formula & case & functional & ⁶⁹Ga quadrupolar coupling constant C_Q [MHz] & asymmetry parameter η & Voronoi atomic spin population ρ [electrons] & local p-channel spin population (PAW-sphere projection) [electrons] & d-orbital spin population in the atom's PAW sphere [electrons] \\
\hline
α-GaN & calcium dopant on a gallium site complexed with an arsenic dopant on a nitrogen site (Ca_Ga–As_N), charge +2, spin 1/2, about C1 symmetry, nucleus: Ga with 3 N at 1.90 to 1.94 Å and 1 As at 2.38 Å, 2.38 Å from the atom with the most spin & DFT-HSE06 & 33.9 & 0.32 & 0.043 & 0.022 & 0.009 \\